We ran r²SCAN+rVV10 on the band of the O-H stretch of hydrogen-bonded OH bonded to Mo and Si (one mode per cell) at the reacting site before the step O-H* + O-MoCl4* → (O)2MoCl3* + HCl (earlier: MoCl5 binds at O-H and loses Cl as HCl) on amorphous SiO₂ with 4.1 OH/nm² (computational cell 1.5 nm² in area) (remark: such values missed their lab check in r2SCAN+rVV10; one small patch, and a learned potential made the glass) and found that its harmonic vibrational frequency is 3277 1/cm and its harmonic vibrational frequency upon H-to-D isotopic substitution is 2388 1/cm.
When a C atom (bonded to O and Ni; one of 2 alike) of intact adsorbed Ni(CO)4 on bare NiAl(110) (coverage 1.08 per nm²) is calculated with PBEsol ΔSCF on r²SCAN+rVV10 geometries (remark: its lab check passed, but had no case like this; partly dissociated, with a bond stretched by over 18%; at best metastable, as a reacted form is lower), the C 1s binding energy (referenced to the Fermi level, calibrated to one measured line) is 286.49 eV.
When RhCl(CO)2 adsorbed on Al/Rh-terminated RhAl(110) precovered with 11.9 H per nm² (1.01 nm² cell) is calculated with r²SCAN+rVV10//rev-vdW-DF2 (remark: the same calculation in rev-vdW-DF2 missed its lab check on clean surfaces; an adsorbed state may be short-lived; it may split as it lands), the change in adsorbate binding energy from the clean surface (positive = weakened, negative = strengthened) is 0.46 eV.
When a surface Si atom (bonded to 4 N; 3.0 Å below the surface's top heavy atom; one of 7 alike) of amorphous Si3N4 with 4.3 F and 4.3 NH per nm² is calculated with PBEsol ΔSCF on r²SCAN+rVV10 geometries (remark: its lab check passed, but had no case like this; one small patch, and a learned potential made the glass; the surface is metastable, as it has a lower form), the Si 2p3/2 BE (vs. E_vac, one-point calibration to experiment) is 106.87 eV.
We ran LAK on r²SCAN geometries on a Zn atom (bonded to 4 O; 3.90 Å from the defect) at interstitial H (charge +1; as a hydroxyl; nearest metals In at 2.6 Å, In at 2.7 Å, Zn at 3.0 Å, Zn at 3.6 Å and Zn at 3.8 Å) in amorphous InGaZnO4 of low density (4.75 g/cm³) (remark: such values missed their lab check; a learned potential made the glass) and found that its ⁶⁷Zn quadrupolar coupling constant C_Q is 24.1 MHz.
When the reaction Mo(N(CH3)2)* + H* → Mo* + HN(CH3)2* on Si-terminated hexagonal MoSi2(10-11) is calculated with r²SCAN+rVV10//rev-vdW-DF2 (remark: the same calculation in rev-vdW-DF2 missed its lab check; the saddle is only one stage's, and another may be higher; DFT didn't follow the whole path), the Ea relative to separately adsorbed reactants is 2.03 eV.
We ran PBE0-D3(BJ)//ωB97X-D3(BJ) on the gas-phase oxidative addition WCp2 + NH3 → WH(NH2)Cp2 (remark: the same calculation in ωB97M-V missed its lab check on activation energies; strong spin-orbit coupling is left out) and found that its H(TS) − H(separated reactants) at 298 K on the singlet (S = 0) surface is 26.9 kJ/mol.
When the acid–base equilibrium [Co(NH₃)₄(H₂O)₂]³⁺ ⇌ H⁺ + [Co(NH₃)₄(OH)(H₂O)]²⁺ in aqueous medium is calculated with r²SCAN-D4/SMD//B3LYP-D4 with no outer waters and a literature proton hydration energy (remark: the same calculation in ωB97M-V/SMD missed its lab check; the method's mean absolute error on like measurements is 4.0 log units), the pKa value at 25 °C is 0.6.